First-principles data

compound; case; functional; remark; result
In-Zn-O in the amorphous phase (In:Zn at. ratio 2:1); O atom (neighbours Zn at 1.96 Å (which has 4 O), Zn at 2.01 Å (5 O), In at 2.09 Å (5 O), In at 2.52 Å (6 O)), pristine, quenched model 2, 1 eV broadening, energies calibrated against the measured ZnO peak; LAK with a full core hole on r2SCAN geometries; "such values missed their lab check; a learned potential made the glass"; "O K-edge XANES onset energy at σ = 0.25 Mb 531.57 eV; O K-edge absorption centroid position in the 528–548 eV window 538.16 eV; oxygen K-shell absorption peak energy E_p (only peak) 534.9 eV"
a-InGaZnO (In:Ga:Zn = 5:1:6); O atom (neighbours Zn at 1.98 Å (which has 5 O), Zn at 2.03 Å (4 O), In at 2.18 Å (6 O), In at 2.25 Å (6 O)), pristine, quenched model 7, 1 eV broadening, energies calibrated against the measured ZnO peak; r2SCAN with a full core hole; "such values missed their lab check; a learned potential made the glass"; "O K-edge XANES onset energy at σ = 0.25 Mb 531.76 eV; O K-edge absorption centroid position in the 528–548 eV window 538.57 eV; O K-edge XAS peak position (1st of 3 peaks) 534.3 eV; E_peak (O K-edge XAS, 2nd of 3 peaks) 538.4 eV; photon energy at the 3rd of 3 O K-edge absorption maxima 543.7 eV"
In-Zn-O in the amorphous phase (In:Zn at. ratio 5:1); O atom (neighbours Zn at 1.98 Å (which has 5 O), Zn at 2.02 Å (4 O), In at 2.11 Å (6 O), In at 2.40 Å (6 O)), pristine, quenched model 7, 1 eV broadening, energies calibrated against the measured ZnO peak; r2SCAN with a full core hole; "such values missed their lab check; a learned potential made the glass"; "O K-edge XANES onset energy at σ = 0.25 Mb 531.57 eV; O K-edge absorption centroid position in the 528–548 eV window 538.34 eV; O K-edge XAS peak position (1st of 4 peaks) 534.5 eV; E_peak (O K-edge XAS, 2nd of 4 peaks) 536.5 eV; photon energy at the 3rd of 4 O K-edge absorption maxima 539.6 eV; photon energy of the 4th of 4 absorption maxima at the oxygen K edge 544.3 eV"
a-InGaZnO (In:Ga:Zn = 2:3:1); O atom (neighbours Ga at 1.84 Å (which has 5 O), Ga at 1.85 Å (4 O), In at 2.07 Å (6 O)), pristine, quenched model 6, 1 eV broadening, energies calibrated against the measured ZnO peak; LAK with a full core hole on r2SCAN geometries; "such values missed their lab check; a learned potential made the glass"; "O K-edge XANES onset energy at σ = 0.25 Mb 532.45 eV; O K-edge absorption centroid position in the 528–548 eV window 538.76 eV; O K-edge XAS peak position (1st of 4 peaks) 534.5 eV; E_peak (O K-edge XAS, 2nd of 4 peaks) 536.1 eV; photon energy at the 3rd of 4 O K-edge absorption maxima 538.3 eV; photon energy of the 4th of 4 absorption maxima at the oxygen K edge 540.7 eV"